According to PBEsol+D3(BJ), Lu2Si2O7 (C2/m) (-3% biaxial strain in the (100) plane) has a strain-induced change in total energy of 12.72 meV atom⁻¹ and an average of the two in-plane principal stresses (tension taken as positive) of -5.564 GPa.